Calculated properties

InAlTe3 (space group Cc, #9)
functional: r2SCAN+rVV10 and r2SCAN
remark: signs depend on the cell's orientation
piezoelectric stress constant (e31): 0.09 C m⁻²
piezoelectric stress constant (e32): 0.15 C m⁻²
piezoelectric stress constant (e33): -0.07 C m⁻²
piezoelectric stress constant (e35): -0.01 C m⁻²

Zn2MoO4(TeO3) (space group P21, #4)
functional: DFT-r2SCAN
remark: signs depend on the cell's orientation
piezoelectric stress constant (e34): 0.19 C m⁻²
piezoelectric stress constant (e36): 0.14 C m⁻²

Ba7Cl2F12 (space group P-6, #174)
functional: DFT-r2SCAN
remark: signs depend on the cell's orientation
piezoelectric stress constant (e11): 0.15 C m⁻²
piezoelectric stress constant (e22): 0.10 C m⁻²

COS (space group R3m, #160)
functional: r2SCAN+rVV10 and r2SCAN
remark: signs depend on the cell's orientation
piezoelectric stress constant (e15): 0.01 C m⁻²
piezoelectric stress constant (e22): 0.03 C m⁻²
piezoelectric stress constant (e31): 0.03 C m⁻²
piezoelectric stress constant (e33): 0.27 C m⁻²

MgZnSe2 (space group I-42d, #122)
functional: r2SCAN+rVV10 and r2SCAN
remark: signs depend on the cell's orientation
piezoelectric stress constant (e14): 0.15 C m⁻²
piezoelectric stress constant (e36): 0.17 C m⁻²

MgFeTi4O10 (space group Amm2, #38)
functional: r2SCAN+U and HSE06
remark: signs depend on the cell's orientation
piezoelectric stress constant (e15): 0.22 C m⁻²
piezoelectric stress constant (e24): 0.01 C m⁻²
piezoelectric stress constant (e31): 0.12 C m⁻²
piezoelectric stress constant (e32): -0.08 C m⁻²
piezoelectric stress constant (e33): 0.07 C m⁻²

Y3Sb5O12 (space group I-43m, #217)
functional: DFT-r2SCAN
remark: signs depend on the cell's orientation
piezoelectric stress constant (e14): 0.26 C m⁻²

AgInGeTe4 (space group I-4, #82)
functional: r2SCAN+rVV10 and r2SCAN
remark: signs depend on the cell's orientation
piezoelectric stress constant (e14): 0.09 C m⁻²
piezoelectric stress constant (e15): 0.13 C m⁻²
piezoelectric stress constant (e31): 0.09 C m⁻²
piezoelectric stress constant (e36): 0.05 C m⁻²

LiBaB3S6 (space group Cc, #9)
functional: DFT-r2SCAN
remark: signs depend on the cell's orientation
piezoelectric stress constant (e11): 0.06 C m⁻²
piezoelectric stress constant (e12): -0.12 C m⁻²
piezoelectric stress constant (e13): -0.02 C m⁻²
piezoelectric stress constant (e15): 0.00 C m⁻²
piezoelectric stress constant (e24): 0.01 C m⁻²
piezoelectric stress constant (e26): -0.07 C m⁻²

BaFe2F8 (space group C2, #5)
functional: r2SCAN+U and HSE06
remark: signs depend on the cell's orientation
piezoelectric stress constant (e34): -0.28 C m⁻²
piezoelectric stress constant (e36): -0.05 C m⁻²

GaGeMoO6 (space group P42nm, #102)
functional: r2SCAN+U and HSE06
remark: signs depend on the cell's orientation
piezoelectric stress constant (e15): 0.15 C m⁻²
piezoelectric stress constant (e31): 0.08 C m⁻²
piezoelectric stress constant (e33): -0.41 C m⁻²

Ba4In6O13 (space group Iba2, #45)
functional: DFT-r2SCAN
remark: signs depend on the cell's orientation
piezoelectric stress constant (e15): 0.05 C m⁻²
piezoelectric stress constant (e24): -0.42 C m⁻²
piezoelectric stress constant (e31): 0.05 C m⁻²
piezoelectric stress constant (e32): -0.42 C m⁻²
piezoelectric stress constant (e33): 0.29 C m⁻²

KBiP2S6 (space group P21, #4)
functional: DFT-r2SCAN
remark: signs depend on the cell's orientation
piezoelectric stress constant (e14): 0.05 C m⁻²
piezoelectric stress constant (e16): -0.43 C m⁻²
piezoelectric stress constant (e21): -0.67 C m⁻²
piezoelectric stress constant (e22): -1.08 C m⁻²
piezoelectric stress constant (e23): -0.25 C m⁻²
piezoelectric stress constant (e25): -0.01 C m⁻²

AgScV2O7 (space group C2, #5)
functional: DFT-r2SCAN
remark: signs depend on the cell's orientation
piezoelectric stress constant (e34): 0.13 C m⁻²
piezoelectric stress constant (e36): -0.11 C m⁻²

LaFeIrO6 (space group P312)
functional: r2SCAN+U and HSE06
remark: signs depend on the cell's orientation
piezoelectric stress constant (e14): -0.56 C m⁻²
piezoelectric stress constant (e22): 0.07 C m⁻²

Cd3Te2Se (space group Cc, #9)
functional: r2SCAN+rVV10 and r2SCAN
remark: signs depend on the cell's orientation
piezoelectric stress constant (e31): 0.08 C m⁻²
piezoelectric stress constant (e32): 0.07 C m⁻²
piezoelectric stress constant (e33): -0.15 C m⁻²
piezoelectric stress constant (e35): 0.00 C m⁻²

NaNiIO6 (space group P312, #149)
functional: DFT-r2SCAN
remark: signs depend on the cell's orientation
piezoelectric stress constant (e14): 0.01 C m⁻²
piezoelectric stress constant (e22): -0.26 C m⁻²

Bi2ZnPdO6 (space group R3, #146)
functional: DFT-r2SCAN
remark: signs depend on the cell's orientation
piezoelectric stress constant (e11): -0.42 C m⁻²
piezoelectric stress constant (e14): -0.06 C m⁻²
piezoelectric stress constant (e15): 2.01 C m⁻²
piezoelectric stress constant (e22): 1.44 C m⁻²
piezoelectric stress constant (e31): 1.82 C m⁻²
piezoelectric stress constant (e33): 2.59 C m⁻²

InGeAsS (space group P3m1, #156)
functional: r2SCAN+rVV10 and r2SCAN
remark: signs depend on the cell's orientation
piezoelectric stress constant (e15): -0.03 C m⁻²
piezoelectric stress constant (e22): -0.01 C m⁻²
piezoelectric stress constant (e31): 0.00 C m⁻²
piezoelectric stress constant (e33): -0.20 C m⁻²

Mg2MnVO6 (space group P1, #1)
functional: r2SCAN+U and HSE06
remark: signs depend on the cell's orientation
piezoelectric stress constant (e31): -0.50 C m⁻²
piezoelectric stress constant (e32): -1.01 C m⁻²
piezoelectric stress constant (e33): -2.18 C m⁻²
piezoelectric stress constant (e34): -0.36 C m⁻²
piezoelectric stress constant (e35): 0.17 C m⁻²
piezoelectric stress constant (e36): 0.24 C m⁻²

Y2Ag2Te3Se (space group Cm, #8)
functional: r2SCAN+rVV10 and r2SCAN
remark: signs depend on the cell's orientation
piezoelectric stress constant (e11): 0.18 C m⁻²
piezoelectric stress constant (e12): -0.08 C m⁻²
piezoelectric stress constant (e13): -0.04 C m⁻²
piezoelectric stress constant (e15): -0.02 C m⁻²
piezoelectric stress constant (e24): -0.10 C m⁻²
piezoelectric stress constant (e26): -0.07 C m⁻²

Cd2ZnS3 (space group Imm2, #44)
functional: DFT-r2SCAN
remark: signs depend on the cell's orientation
piezoelectric stress constant (e15): 0.26 C m⁻²
piezoelectric stress constant (e24): -0.27 C m⁻²
piezoelectric stress constant (e31): 0.23 C m⁻²
piezoelectric stress constant (e32): -0.25 C m⁻²
piezoelectric stress constant (e33): 0.03 C m⁻²

Ga2S3 (space group Cm)
functional: r2SCAN+rVV10 and r2SCAN
remark: signs depend on the cell's orientation
piezoelectric stress constant (e31): -0.03 C m⁻²
piezoelectric stress constant (e32): -0.02 C m⁻²
piezoelectric stress constant (e33): -0.20 C m⁻²
piezoelectric stress constant (e35): -0.23 C m⁻²

Y2WO6 (space group P212121, #19)
functional: DFT-r2SCAN
remark: signs depend on the cell's orientation
piezoelectric stress constant (e14): 0.18 C m⁻²
piezoelectric stress constant (e25): 0.68 C m⁻²
piezoelectric stress constant (e36): -0.10 C m⁻²